Relaxed structures from a DFT study of C2H6 adsorbed on bare AlN(10-10)

They can include metastable forms and reference structures, such as a clean host or a free molecule. Learned potentials proposed many of the starting structures, and made any amorphous part.

A slab (Al48C2H6N48), relaxed in r2SCAN+rVV10 with the first 48 atoms held:
104
Lattice="10.556 0 0 -4.6852 8.7729 0 0 0 30" pbc="T T F"
N 8.3 0.931 5.001
N 0.482 2.393 5
N 3.22 3.856 5
N 5.958 5.318 5
N -1.861 6.78 5
N 0.877 8.242 5
Al 1.306 0.851 5.201
Al 4.044 2.313 5.201
Al 6.782 3.775 5.202
Al -1.037 5.237 5.201
Al 1.701 6.699 5.201
Al 4.439 8.161 5.201
Al 6.656 0.716 5.763
N 3.024 0.928 5.84
Al -1.162 2.178 5.763
N 5.762 2.39 5.841
Al 1.576 3.64 5.763
N -2.057 3.853 5.841
Al 4.313 5.102 5.763
N 0.681 5.315 5.84
Al -3.505 6.564 5.763
N 3.419 6.777 5.84
Al -0.767 8.026 5.763
N -4.399 8.239 5.84
N 6.92 0.221 7.64
N -0.898 1.683 7.64
N 1.84 3.146 7.64
N 4.577 4.608 7.64
N -3.241 6.07 7.64
N -0.503 7.532 7.64
Al -0.009 0.019 7.68
Al 2.728 1.482 7.68
Al 5.466 2.944 7.681
Al -2.352 4.406 7.681
Al 0.386 5.868 7.68
Al 3.123 7.33 7.68
Al 5.277 0.003 8.512
N 1.644 0.218 8.535
Al 8.015 1.465 8.512
N 4.381 1.681 8.535
Al 0.197 2.927 8.512
N 7.119 3.143 8.536
Al 2.934 4.389 8.512
N -0.699 4.605 8.535
Al 5.673 5.851 8.512
N 2.038 6.067 8.535
Al -2.146 7.314 8.512
N 4.777 7.529 8.535
Al 1.369 0.733 10.345
N 8.29 0.949 10.322
Al 4.105 2.199 10.345
N 0.474 2.412 10.321
Al 6.843 3.66 10.345
N 3.213 3.877 10.325
Al -0.976 5.123 10.345
N 5.948 5.335 10.321
Al 1.764 6.582 10.347
N -1.875 6.797 10.325
Al 4.502 8.043 10.346
N 0.865 8.258 10.323
Al 6.636 0.749 11.173
N 3.012 0.953 11.218
Al -1.18 2.213 11.171
N 5.749 2.414 11.216
Al 1.558 3.676 11.173
N -2.069 3.876 11.216
Al 4.302 5.141 11.187
N 0.667 5.339 11.221
Al 7.026 6.595 11.188
N 3.405 6.801 11.217
Al -0.789 8.059 11.176
N -4.412 8.263 11.214
N 6.929 0.196 13.01
N -0.884 1.662 13.008
N 1.852 3.124 13.013
N 4.596 4.591 13.024
N 7.317 6.045 13.021
N -0.494 7.507 13.02
Al 2.744 1.448 13.093
Al 5.483 2.911 13.087
Al -2.334 4.375 13.085
Al 0.404 5.835 13.099
Al 3.148 7.297 13.091
Al 5.877 8.755 13.086
Al 5.212 0.121 13.648
Al 7.956 1.574 13.643
Al 0.133 3.045 13.646
Al 2.875 4.508 13.645
Al 5.612 5.962 13.739
Al -2.216 7.427 13.656
N 1.651 0.203 13.857
N 4.391 1.665 13.861
N 7.133 3.118 13.855
N -0.692 4.587 13.865
N 2.051 6.05 13.863
N 4.783 7.523 13.859
H 6.315 4.729 15.294
H -3.34 7.219 15.95
H 5.144 5.939 16.065
C 6.079 5.375 16.168
H -2.353 5.776 16.343
C -3.305 6.283 16.522
H 5.898 4.611 16.928
H -3.338 6.578 17.571

A slab (Al48C2H6N48), relaxed in r2SCAN+rVV10 with the first 48 atoms held:
104
Lattice="10.556 0 0 -4.6852 8.7729 0 0 0 30" pbc="T T F"
N 8.3 0.931 5.001
N 0.482 2.393 5
N 3.22 3.856 5
N 5.958 5.318 5
N -1.861 6.78 5
N 0.877 8.242 5
Al 1.306 0.851 5.201
Al 4.044 2.313 5.201
Al 6.782 3.775 5.202
Al -1.037 5.237 5.201
Al 1.701 6.699 5.201
Al 4.439 8.161 5.201
Al 6.656 0.716 5.763
N 3.024 0.928 5.84
Al -1.162 2.178 5.763
N 5.762 2.39 5.841
Al 1.576 3.64 5.763
N -2.057 3.853 5.841
Al 4.313 5.102 5.763
N 0.681 5.315 5.84
Al -3.505 6.564 5.763
N 3.419 6.777 5.84
Al -0.767 8.026 5.763
N -4.399 8.239 5.84
N 6.92 0.221 7.64
N -0.898 1.683 7.64
N 1.84 3.146 7.64
N 4.577 4.608 7.64
N -3.241 6.07 7.64
N -0.503 7.532 7.64
Al -0.009 0.019 7.68
Al 2.728 1.482 7.68
Al 5.466 2.944 7.681
Al -2.352 4.406 7.681
Al 0.386 5.868 7.68
Al 3.123 7.33 7.68
Al 5.277 0.003 8.512
N 1.644 0.218 8.535
Al 8.015 1.465 8.512
N 4.381 1.681 8.535
Al 0.197 2.927 8.512
N 7.119 3.143 8.536
Al 2.934 4.389 8.512
N -0.699 4.605 8.535
Al 5.673 5.851 8.512
N 2.038 6.067 8.535
Al -2.146 7.314 8.512
N 4.777 7.529 8.535
Al 1.369 0.733 10.346
N 8.289 0.948 10.321
Al 4.106 2.195 10.347
N 0.473 2.412 10.322
Al 6.842 3.661 10.346
N 3.213 3.874 10.323
Al -0.976 5.123 10.344
N 5.951 5.339 10.325
Al 1.762 6.585 10.345
N -1.87 6.797 10.321
Al 4.502 8.043 10.345
N 0.863 8.26 10.325
Al 6.635 0.75 11.173
N 3.011 0.953 11.217
Al -1.181 2.212 11.171
N 5.749 2.415 11.221
Al 1.559 3.675 11.173
N -2.07 3.876 11.215
Al 4.298 5.139 11.176
N 0.668 5.338 11.216
Al -3.517 6.602 11.188
N 3.405 6.8 11.217
Al -0.793 8.057 11.187
N -4.413 8.263 11.214
N 6.931 0.199 13.013
N 9.667 1.66 13.008
N 1.856 3.124 13.011
N 4.593 4.587 13.02
N -3.222 6.054 13.02
N -0.5 7.507 13.024
Al 2.741 1.442 13.092
Al 5.483 2.91 13.099
Al -2.336 4.374 13.085
Al 0.403 5.836 13.087
Al 3.142 7.298 13.093
Al -4.673 8.759 13.086
Al 5.212 0.118 13.645
Al 7.952 1.583 13.646
Al 0.138 3.037 13.643
Al 2.872 4.509 13.649
Al 5.617 5.973 13.656
Al -2.205 7.425 13.736
N 1.645 0.209 13.86
N 4.388 1.661 13.863
N 7.13 3.127 13.865
N -0.686 4.579 13.855
N 2.046 6.051 13.861
N 4.785 7.515 13.856
H -1.578 6.153 15.294
H 6.397 6.765 15.936
H -1.953 7.788 16.076
C -1.996 6.696 16.169
H 7.054 5.141 16.312
C 7.154 6.212 16.506
H -1.266 6.418 16.932
H 6.918 6.388 17.556

A slab (Al48C2H6N48), relaxed in r2SCAN+rVV10 with the first 48 atoms held:
104
Lattice="10.556 0 0 -4.6852 8.7729 0 0 0 30" pbc="T T F"
N 8.3 0.931 5.001
N 0.482 2.393 5
N 3.22 3.856 5
N 5.958 5.318 5
N -1.861 6.78 5
N 0.877 8.242 5
Al 1.306 0.851 5.201
Al 4.044 2.313 5.201
Al 6.782 3.775 5.202
Al -1.037 5.237 5.201
Al 1.701 6.699 5.201
Al 4.439 8.161 5.201
Al 6.656 0.716 5.763
N 3.024 0.928 5.84
Al -1.162 2.178 5.763
N 5.762 2.39 5.841
Al 1.576 3.64 5.763
N -2.057 3.853 5.841
Al 4.313 5.102 5.763
N 0.681 5.315 5.84
Al -3.505 6.564 5.763
N 3.419 6.777 5.84
Al -0.767 8.026 5.763
N -4.399 8.239 5.84
N 6.92 0.221 7.64
N -0.898 1.683 7.64
N 1.84 3.146 7.64
N 4.577 4.608 7.64
N -3.241 6.07 7.64
N -0.503 7.532 7.64
Al -0.009 0.019 7.68
Al 2.728 1.482 7.68
Al 5.466 2.944 7.681
Al -2.352 4.406 7.681
Al 0.386 5.868 7.68
Al 3.123 7.33 7.68
Al 5.277 0.003 8.512
N 1.644 0.218 8.535
Al 8.015 1.465 8.512
N 4.381 1.681 8.535
Al 0.197 2.927 8.512
N 7.119 3.143 8.536
Al 2.934 4.389 8.512
N -0.699 4.605 8.535
Al 5.673 5.851 8.512
N 2.038 6.067 8.535
Al -2.146 7.314 8.512
N 4.777 7.529 8.535
Al 1.367 0.736 10.346
N 8.291 0.949 10.322
Al 4.106 2.195 10.345
N 0.467 2.41 10.327
Al 6.845 3.657 10.347
N 3.208 3.872 10.321
Al -0.974 5.119 10.345
N 5.949 5.335 10.322
Al 1.762 6.585 10.345
N -1.868 6.799 10.322
Al 4.5 8.047 10.344
N 0.87 8.263 10.325
Al 6.644 0.753 11.188
N 3.01 0.952 11.22
Al 9.367 2.208 11.19
N 5.747 2.413 11.214
Al 1.554 3.674 11.174
N -2.067 3.877 11.214
Al 4.294 5.136 11.171
N 0.669 5.339 11.218
Al -3.522 6.6 11.172
N 3.407 6.801 11.215
Al -0.783 8.062 11.175
N -4.413 8.264 11.217
N 6.939 0.204 13.024
N 9.657 1.656 13.032
N 1.85 3.121 13.015
N 4.586 4.583 13.006
N -3.224 6.05 13.008
N -0.489 7.51 13.016
Al 2.747 1.449 13.097
Al 5.488 2.911 13.085
Al 8.22 4.37 13.086
Al 0.403 5.834 13.094
Al 3.143 7.297 13.086
Al -4.678 8.758 13.09
Al 5.218 0.123 13.649
Al 0.13 3.042 13.649
Al 2.871 4.506 13.645
Al 5.616 5.957 13.642
Al -2.208 7.433 13.648
Al 7.95 1.576 13.744
N 7.121 3.14 13.848
N 1.651 0.201 13.863
N 4.394 1.665 13.861
N -0.691 4.587 13.859
N 2.05 6.05 13.859
N 4.792 7.5 13.857
H 8.74 0.372 15.408
H 7.418 1.619 15.819
H 2.005 7.874 15.902
C 8.051 0.786 16.17
C 2.513 8.416 16.706
H 8.693 1.233 16.931
H 3.137 7.676 17.207
H 6.453 0.006 17.415

A slab (Al48C2H6N48), relaxed in r2SCAN+rVV10 with the first 48 atoms held:
104
Lattice="10.556 0 0 -4.6852 8.7729 0 0 0 30" pbc="T T F"
N 8.3 0.931 5.001
N 0.482 2.393 5
N 3.22 3.856 5
N 5.958 5.318 5
N -1.861 6.78 5
N 0.877 8.242 5
Al 1.306 0.851 5.201
Al 4.044 2.313 5.201
Al 6.782 3.775 5.202
Al -1.037 5.237 5.201
Al 1.701 6.699 5.201
Al 4.439 8.161 5.201
Al 6.656 0.716 5.763
N 3.024 0.928 5.84
Al -1.162 2.178 5.763
N 5.762 2.39 5.841
Al 1.576 3.64 5.763
N -2.057 3.853 5.841
Al 4.313 5.102 5.763
N 0.681 5.315 5.84
Al -3.505 6.564 5.763
N 3.419 6.777 5.84
Al -0.767 8.026 5.763
N -4.399 8.239 5.84
N 6.92 0.221 7.64
N -0.898 1.683 7.64
N 1.84 3.146 7.64
N 4.577 4.608 7.64
N -3.241 6.07 7.64
N -0.503 7.532 7.64
Al -0.009 0.019 7.68
Al 2.728 1.482 7.68
Al 5.466 2.944 7.681
Al -2.352 4.406 7.681
Al 0.386 5.868 7.68
Al 3.123 7.33 7.68
Al 5.277 0.003 8.512
N 1.644 0.218 8.535
Al 8.015 1.465 8.512
N 4.381 1.681 8.535
Al 0.197 2.927 8.512
N 7.119 3.143 8.536
Al 2.934 4.389 8.512
N -0.699 4.605 8.535
Al 5.673 5.851 8.512
N 2.038 6.067 8.535
Al -2.146 7.314 8.512
N 4.777 7.529 8.535
Al 1.367 0.737 10.345
N 8.291 0.949 10.321
Al 4.107 2.195 10.347
N 0.468 2.411 10.325
Al 6.844 3.657 10.347
N 3.208 3.872 10.323
Al -0.973 5.119 10.345
N 5.947 5.335 10.322
Al 1.763 6.585 10.345
N -1.868 6.798 10.321
Al 4.5 8.047 10.344
N 0.871 8.264 10.325
Al 6.645 0.754 11.187
N 3.01 0.952 11.221
Al 9.369 2.209 11.188
N 5.748 2.414 11.218
Al 1.554 3.673 11.177
N -2.069 3.877 11.214
Al 4.293 5.136 11.173
N 0.67 5.339 11.218
Al -3.522 6.599 11.171
N 3.407 6.801 11.216
Al -0.784 8.063 11.173
N -4.411 8.262 11.215
N 6.939 0.205 13.025
N 9.661 1.659 13.019
N 1.848 3.121 13.02
N 4.587 4.582 13.01
N -3.226 6.048 13.007
N -0.49 7.51 13.013
Al 2.747 1.449 13.099
Al 5.491 2.911 13.092
Al 8.22 4.369 13.086
Al 0.402 5.835 13.093
Al 3.141 7.298 13.087
Al -4.676 8.761 13.083
Al 5.218 0.121 13.646
Al 2.87 4.508 13.649
Al 5.614 5.961 13.642
Al -2.208 7.431 13.646
Al 7.957 1.576 13.737
Al 0.127 3.04 13.657
N 1.651 0.2 13.865
N 4.393 1.664 13.863
N 7.127 3.136 13.86
N -0.691 4.59 13.856
N 2.049 6.052 13.861
N 4.792 7.504 13.854
H 8.673 0.347 15.295
H -0.928 2.833 15.931
H 7.548 1.585 16.088
C 8.473 1.002 16.171
H 0.054 1.37 16.266
C -0.883 1.889 16.489
H 8.299 0.247 16.94
H -0.869 2.172 17.542
